| Crystal | Case | Method | Remark | Core-level C 1s binding-energy shift (relative to C bonded to O and Co in gaseous CCTBA, a mean over 6 such atoms, after adding the adsorbate-free surface's work function) [eV] |
|---|---|---|---|---|
| bare Pt(111) | C atom (in C11H10Co2O5; bonded to O and Co, and to Pt of the surface; one of 3 alike) of the adsorbed product of the step CCTBA → CO* + C11H10Co2O5* (CCTBA dissociates at its Co-C bond), coverage 0.94 per nm² | PBEsol ΔSCF on r2SCAN+rVV10 geometries | not checked against measurements; the program warned about the relaxation's electronic state; the product may have lower forms | -1.54 |